First-principles data

a single Ru adatom on Mo(100) / transition-state theory on RPBE with PBEsol's prefactor (remark: the same calculation in r2SCAN+rVV10 missed its lab check on barriers; the prefactor is assumed, and may be tenfold off) / exchange rate per path with a surface atom at 25 °C: 7.4e-08 s⁻¹ / exchange rate per path with a surface atom at 100 °C: 0.00059 s⁻¹ / exchange rate per path with a surface atom at 250 °C: 17 s⁻¹ / exchange rate per path with a surface atom at 400 °C: 4900 s⁻¹
one adsorbed copper atom on the (110) surface of Cu / transition-state theory on r²SCAN+rVV10 (remark: this method missed its lab check on barriers; the prefactor is assumed, and may be tenfold off) / exchange rate per path with a surface atom at 25 °C: 1e+06 s⁻¹ / exchange rate per path with a surface atom at 100 °C: 2e+07 s⁻¹ / exchange rate per path with a surface atom at 250 °C: 5.7e+08 s⁻¹ / exchange rate per path with a surface atom at 400 °C: 3.7e+09 s⁻¹
single Cu adatom on the W(110) surface alloy with 25 at.% Bi in the outermost layer / transition-state theory on RPBE with r²SCAN+rVV10's prefactor (remark: not checked against measurements; the adatom is metastable, as it's lower once it enters or rearranges the surface; probably depends on the cell's size; the added element's arrangement is assumed; the prefactor is assumed, and may be tenfold off) / exchange rate per path with a surface atom at 25 °C: 0.24 s⁻¹ / exchange rate per path with a surface atom at 100 °C: 120 s⁻¹ / exchange rate per path with a surface atom at 250 °C: 140000 s⁻¹ / exchange rate per path with a surface atom at 400 °C: 7.2e+06 s⁻¹